Calculated properties

Calculations on Ir substituting for Si in low quartz (SiO2) (charge -3, spin 1, about C1 symmetry) with PBEsol on HSE06 geometries (remark: the ground state is unsure) yield an integrated spin density summed over all Ir sites of 1.35 electrons, an integrated spin density summed over all O sites of 0.62 electrons and an integrated spin density summed over all Si sites of 0.03 electrons.